{"formula": "W_3/θ-TaN(0001) with 1 ML NH occupying the next N sites", "case": "putative global minimum, unreacted with the surface", "xc": "r2SCAN+rVV10", "remark": "this method missed its lab check; rests on an intact structure that is metastable against reacting with the surface; the program warned about an electronic state; the slab's magnetism may be an artefact; an idealized termination", "−E_form per atom of the adsorbed cluster, relative to isolated adatoms (positive = stable) [eV]": 0.66, "energy required to detach a single atom from the cluster onto the bare surface as an isolated adatom [eV]": 1.58, "formation energy per atom with respect to bulk metal [eV]": 3.33, "Eb = (E_slab + n E_atom − E_cluster/slab)/n [eV]": 5.02}